DFT results

cubic BaPd4Sn12 [Im-3], (310) surface plane by DFT (r2SCAN) => surface energy 0.7 J/m²
monoclinic BClGeN2 [P2_1] by r2SCAN+rVV10 => density 2.85 g/cm³, energy above competing phases 93 meV/atom, cohesive energy 5.10 eV/atom
monoclinic Fe3SiSn [Cm] by DFT (r2SCAN) => density 6.48 g/cm³, energy above competing phases 43 meV/atom, cohesive energy 4.52 eV/atom, states at Fermi level 0.39 per eV per atom
orthorhombic N5P3 [Pnnm], (110) surface plane by DFT (r2SCAN) => ionization potential 6.8 eV